DFT results

1. Cd2SiCAs4 [I-4]: r2SCAN+rVV10 K0 79 GPa
2. wolframite-type ScTaO4 [P2/c]: r²SCAN K0 191 GPa
3. CsAsSe2 [P2_1/c]: r²SCAN K0 12 GPa
4. Sr-Pt-Zn compound Sr3Pt2Zn [Pnma]: GGA-PBEsol K0 44 GPa